At the OFR2 level, AlNb2 in I4/mmm, No. 139 shows a density of electronic states g(E) within roughly 0.2 eV on either side of the Fermi level of 1.068 states/eV per atom and a ⟨vF⟩ of 2.668 10⁵ m/s.
At the HSE06 hybrid DFT level, PPd6Te2 in I4mm, No. 107 shows a formation enthalpy of -0.4 eV/atom.
At the DFT-LDA level, Au2GaInY4 in R-3m, No. 166 shows a density of electronic states g(E) within roughly 0.2 eV on either side of the Fermi level of 0.804 states/eV per atom.
At the DFT (PBEsol) level, ordered Hf0.75Zr0.25O2 in P-42m, No. 111 shows a cell length a of 5.036 Å, a c of 5.142 Å, a density of 9.610 g/cm^3 and a mean NN distance of 2.057 Å.
At the HISS level, SSe6Sn4Te in P3m1, No. 156 (+1.5% uniaxial deformation along [11-20]) shows a density of electronic states g(E) within roughly 0.4 eV on either side of the Fermi level of 0.090 states/eV per atom.
At the HSE06+D3(BJ) level, BiSb5Te9 in P3m1, No. 156 (with the lattice vectors of InSb5Te9) shows a computed minimum direct energy gap of 0.411 eV.
According to r2SCAN meta-GGA, HfO6Pb2Zr in Fm-3m, No. 225 (remark: doubtful) has a hole eff. mass (directional harmonic avg.) of 0.776 m₀.
According to r2SCAN meta-GGA, Br2H4Pb3 in P-3m1, No. 164 (remark: doubtful: two programs disagree under PBEsol) has a Voigt-Reuss-Hill Poisson ratio ν_VRH of 0.296.
According to HSE06 hybrid DFT, CMoSi2WY2 in Cm, No. 8 (-1% uniaxial deformation along [001]) has a computed bandgap energy of 0.0 eV.
According to DFT (PBEsol), chalcopyrite As2MgSi (-1.5% equibiaxial strain in (100)) has a V/N of 23 Å3/atom.
At the DFT (PBEsol) level, FHHgO in Pmn21, No. 31 shows a formation enthalpy of -1.0 eV/atom.
At the r2SCAN meta-GGA level, Hf6PtSn in P3, No. 143 shows a V/N of 20 Å3/atom.